Relaxed structures from a DFT study of the aqueous cleavage of the Ge-Si bond of GeH2F-SiH3 (a cluster model of SiGe) by HF; 3 further explicit waters

They can include metastable forms and fragments. Learned potentials proposed many of the starting structures.

The reactants' complex (2 F, 1 Ge, 12 H, 3 O and 1 Si atoms, singlet), relaxed in B3LYP-D4 in a continuum of water:
19
pbc="F F F"
F -0.688 -1.43 2.33
Ge 0.09 -1.648 0.656
Si 1.91 -0.098 0.747
F 1.052 -1.713 -1.804
O -0.176 0.162 -2.671
O -1.642 1.147 1.915
O -1.218 1.727 -0.768
H -1.134 -1.339 -0.21
H 0.443 -3.142 0.688
H 3.18 -0.836 0.534
H 1.931 0.536 2.09
H 1.758 0.946 -0.291
H 0.517 -0.92 -2.193
H -0.93 -0.127 -3.21
H -0.565 0.705 -1.925
H -1.122 1.758 2.46
H -1.372 0.256 2.216
H -0.709 2.551 -0.742
H -1.325 1.465 0.179

The products' complex (2 F, 1 Ge, 12 H, 3 O and 1 Si atoms, singlet), relaxed in B3LYP-D4 in a continuum of water:
19
pbc="F F F"
F -1.521 -2.404 2.42
Ge -1.69 -1.291 0.96
Si 2.173 -1.086 -1.551
F 0.079 -0.942 0.97
O -1.759 0.09 -0.769
O 1.093 1.582 1.489
O -0.914 2.524 -0.116
H -2.055 -2.352 -0.064
H -2.505 -0.202 1.639
H 2.515 0.073 -0.693
H 3.155 -1.171 -2.663
H 2.23 -2.339 -0.761
H 0.835 0.647 1.359
H -1.214 -0.195 -1.521
H 0.817 -0.911 -2.123
H 1.956 1.658 1.051
H -0.172 2.296 0.499
H -1.462 1.024 -0.551
H -1.561 3 0.427

An intermediate (2 F, 1 Ge, 12 H, 3 O and 1 Si atoms, singlet), relaxed in B3LYP-D4 in a continuum of water:
19
pbc="F F F"
F -0.099 -2.173 -1.537
Ge -0.528 -0.339 -1.51
Si -1.889 -0.284 0.454
F 1.239 2.366 0.453
O 1.821 -2.125 0.418
O -0.78 2.16 -1.416
O 1.739 0.3 1.617
H -1.227 -0.228 -2.871
H 0.914 0.169 -1.495
H -1.291 0.607 1.476
H -2.019 -1.656 1.006
H -3.234 0.227 0.087
H 1.43 1.475 0.908
H 1.146 -2.292 -0.275
H 1.679 -2.818 1.082
H -1.612 2.586 -1.156
H -0.129 2.398 -0.721
H 1.117 0.196 2.354
H 1.721 -0.569 1.127
